Computed values

## Ga6 La3 Sc1 Ti5 (F222)
PBEsol results
calculated VBM–CBM gap: 0.0 eV

## FeBr3 (R-3), at 0.5 GPa
LAK results
calculated VBM–CBM gap: 1.2 eV

## Al1 B1 Sb2 (R3m)
optB86b-vdW results
calculated VBM–CBM gap: 0.0 eV

## Ba1 Pt2 Sr1 Zn3 (Cm)
HSE06 results
calculated VBM–CBM gap: 0.0 eV